DFT results

amorphous Zn2SiO4, reaction Zn-O + NH3 → Zn-NH2 + H-O of one molecule with one Zn-O bond, at one 1.98 Å bond picked as typical, with the attacked Zn bonded to 4 O, and the leaving O to 1 Si and 2 Zn at angles of 100° and 121° to the bond, with the molecule beside it, before it reacts
functional: r2SCAN+rVV10
remark: a learned potential made the glass; other bonds change too
Zn···O separation of the attacked centre and the leaving atom: 1.97 angstrom
internuclear distance r between the attacked zinc and the nitrogen of the attacking molecule: 3.32 angstrom
N–H distance (N from the molecule, H the transferred atom): 1.02 angstrom
O···H distance (leaving atom to transferred atom): 4.68 angstrom

amorphous InGaZnO4, reaction Zn-O + H2 → Zn-H + H-O of one molecule with one Zn-O bond, at one 2.05 Å bond picked as typical, with the attacked Zn bonded to 5 O, and the leaving O to 2 In and 2 Zn at angles of 94°, 101° and 118° to the bond, at the transition state
functional: r2SCAN+rVV10
remark: a learned potential made the glass; reducing the cations instead may be far more favourable
Zn···O separation of the attacked centre and the leaving atom: 2.83 angstrom
Zn–H distance (attacked atom to the molecule's attacking atom): 1.74 angstrom
distance of the transferred hydrogen from the incoming molecule's attacking hydrogen: 0.83 angstrom
O···H distance (leaving atom to transferred atom): 1.48 angstrom